Simulation summary

Formula, Space group, experiment, Method, Result
Ca-Ga-Sn compound Ca4Ga2Sn5, "P2/m, #10", -, r²SCAN, partial DOS of Ca 3d states at EF per eV and Ca atom 0.28; partial DOS of Ga 4s states at EF per eV and Ga atom 0.055; partial DOS of Ga 4p states at EF per eV and Ga atom 0.39; partial DOS of Sn 5s states at EF per eV and Sn atom 0.067; partial DOS of Sn 5p states at EF per eV and Sn atom 0.36
Hf-Au-Zn compound HfAuZn11, "C2/m, #12", -, r²SCAN, bare intraband plasma frequency ħω_p 5.23 eV; minimum Drude plasma frequency over polarization directions 4.41 eV; position of the lowest plasmon resonance 12.80 eV; −Re(ε)/Im(ε) at a wavelength of 633 nm 0.07; solar absorptance αs (opaque) 35 %; visible light transmittance of a 10 nm film 17 %
francium copper protactinium sulfide (FrCuPaS3), "Cmcm, #63", -, r²SCAN+rVV10, absolute local spin moment on Pa including SOC 0.83 Bohr magnetons
In3Ga2Bi4, C2/m, -, r²SCAN+rVV10, reflectance (λ = 450 nm) 75 %; reflectance (λ = 550 nm) 75 %; reflectance (λ = 633 nm) 74 %; reflectance (λ = 650 nm) 74 %
Ca3Al2Sb4, Pnnm, -, r²SCAN+rVV10, computed VBM–CBM gap 0.38 eV
yttrium copper palladium oxide (YCu3Pd4O12), "Im-3, #204", -, r²SCAN+U, "ε″ (interband, 0.5 eV) 4.6; ε″ (interband, 0.75 eV) 0.52; ε″ (interband, 1 eV) 1.5; ε″ (interband, 1.25 eV) 6.2; ε″ (interband, 1.5 eV) 9.2; ε″ (interband, 2 eV) 10"
Cs2Hg2PdCl8, C2/m, -, r²SCAN+rVV10 shifted to the HSE06 gap, long-wavelength refractive index 1.84; electronic contribution to the dielectric constant 3.40; refractive index n (λ = 589 nm) 1.89; birefringence Δn at long wavelengths 0.190; birefringence (λ = 589 nm) 0.210; Abbe number Vd 28
barium zirconium zinc arsenide (BaZrZnAs3), "P2_1/m, #11", -, r²SCAN+rVV10, reflectance (λ = 450 nm) 31 %; reflectance (λ = 550 nm) 33 %; reflectance (λ = 633 nm) 39 %; reflectance (λ = 650 nm) 40 %
Sr(VO)2(AsO4)2, P212121, -, HSE06, computed direct gap Eg^dir 2.94 eV
layered perovskite Sr2Nb2O7, "Cmc2_1, #36", "band gap 4.1 eV ((110) layered perovskite), band gap 3.9 eV (layered perovskite)", HSE06, computed direct gap Eg^dir 4.40 eV; computed band-gap energy (incl. SOC) 4.20 eV
alpha-Hf2O(PO4)2, C2/m, -, r²SCAN, slope of Eg versus pressure 26.1 meV/GPa; computed volumetric deformation potential of the energy gap -1.84 eV; computed volume deformation potential of the minimum direct band gap -0.83 eV; inverse volume compressibility 70.5 GPa
Al2TeS4, I4/m, -, r²SCAN, formation energy per atom -0.87 eV atom⁻¹
La-Co-Sn compound LaCoSn3, "I4mm, #107", -, r²SCAN, incompressibility 79 GPa
RbGdHgSe3, Cmcm, -, r²SCAN+rVV10 shifted to the HSE06 gap, long-wavelength refractive index 2.46; electronic contribution to the dielectric constant 6.05; refractive index n (λ = 589 nm) 2.70; birefringence Δn at long wavelengths 0.193; birefringence (λ = 589 nm) 0.261; direct-transition absorption onset at α = 1 × 10⁴ cm⁻¹ 2.34 eV
kröhnkite-type Na2Cd(SeO4)2·2H2O, -, -, r²SCAN, 46 component of the elastic stiffness tensor in Voigt notation 0.3 GPa
Sc-Hf-Zn-Ga compound ScHfZnGa, "P4mm, #99", -, r²SCAN, formation energy per atom -0.43 eV atom⁻¹
Ca-Pd-Au compound Ca8Pd2Au, "Cm, #8", -, r²SCAN, average atomic basin volume of calcium from Bader analysis 21.4 Å³; average atomic basin volume of palladium from Bader analysis 58.4 Å³; average atomic basin volume of gold from Bader analysis 58.1 Å³
YbCdGe, P-62m, -, r²SCAN, partial DOS of Yb 5d states at EF per eV and Yb atom 0.093; partial DOS of Yb 4f states at EF per eV and Yb atom 0.24; partial DOS of Cd 4d states at EF per eV and Cd atom 0.003; partial DOS of Ge 4s states at EF per eV and Ge atom 0.008; partial DOS of Ge 4p states at EF per eV and Ge atom 0.058
Zr-Pd-Bi compound Zr5PdBi3, "P6_3/mcm, #193", -, r²SCAN, density of states at the Fermi level with spin-orbit coupling 0.63 per eV per atom
Sc-Mn-Co compound Sc5MnCo6, "Immm, #71", -, r²SCAN, partial DOS of Sc 3d states at EF per eV and Sc atom 0.25; partial DOS of Mn 3d states at EF per eV and Mn atom 0.29; partial DOS of Co 3d states at EF per eV and Co atom 0.26
Mn-Ni-Rh-Sn compound MnNiRhSn, "F-43m, #216", -, r²SCAN, partial DOS of Mn 3d states at EF per eV and Mn atom 0.30; partial DOS of Ni 3d states at EF per eV and Ni atom 1.36; partial DOS of Rh 4d states at EF per eV and Rh atom 0.90; partial DOS of Sn 5s states at EF per eV and Sn atom 0.045; partial DOS of Sn 5p states at EF per eV and Sn atom 0.45
Co-Pt-Ga compound CoPt12Ga3, "P4/mmm, #123", -, r²SCAN, average atomic basin volume of cobalt from Bader analysis 9.7 Å³; average atomic basin volume of platinum from Bader analysis 16.4 Å³; average atomic basin volume of gallium from Bader analysis 10.2 Å³
silver copper fluoride (AgCu7F12), "Im-3, #204", -, r²SCAN, d ln M/d ln V 0.04; inverse volume compressibility 100 GPa
lanthanum gold antimonide (La4Au3Sb8), "P-4m2, #115", -, r²SCAN+rVV10, n(Sb 5s) per atom summed over filled states 1.6; centroid of the occupied Sb 5s PDOS (EF = 0) -9.14 eV; n(Sb 5p) per atom summed over filled states 3.5; centroid of the occupied Sb 5p PDOS (EF = 0) -2.50 eV
SrCa2LaCo, P4/mmm, -, r²SCAN, hyperbolic window width 0.00 eV; average imaginary part of the interband relative permittivity (800–2500 nm) 25
potassium iron arsenide (KFeAs), "P4/nmm, #129", -, r²SCAN+rVV10, net magnetization 0.00 μ_B/atom
argyrodite Ag7PS6, -, -, r²SCAN, slope of Eg versus pressure 9.2 meV/GPa; computed volumetric deformation potential of the energy gap -0.45 eV; computed volume deformation potential of the minimum direct band gap -0.43 eV; inverse volume compressibility 49.1 GPa
gold tin antimonide (Au8SnSb6), "P-1, #2", -, r²SCAN, n(Au 5d) per atom summed over filled states 9.7; centroid of the occupied Au 5d PDOS (EF = 0) -4.72 eV; n(Sn 5s) per atom summed over filled states 1.7; centroid of the occupied Sn 5s PDOS (EF = 0) -7.06 eV; n(Sn 5p) per atom summed over filled states 2.6; centroid of the occupied Sn 5p PDOS (EF = 0) -3.91 eV
Na4PdPtH4, P4/mmm, -, r²SCAN, electric field gradient Vzz at Pd -20.7 ×10²¹ V/m²; asymmetry parameter of the electric field gradient at Pd 0.00; unsigned quadrupole coupling constant (QCC) of Pd 331 MHz; highest zero-field quadrupole resonance frequency of the Pd nuclei 99.2 MHz
Rb2NpBr4F2, C2/m, -, HSE06, computed VBM–CBM gap 3.20 eV
CeTh3O8, Pm-3m, -, r²SCAN, effective mass of electrons 12.00 m₀
Zr-Co-Zn compound Zr6Co2Zn, "Immm, #71", -, r²SCAN, average atomic basin volume of zirconium from Bader analysis 18.5 Å³; average atomic basin volume of cobalt from Bader analysis 20.2 Å³; average atomic basin volume of zinc from Bader analysis 23.8 Å³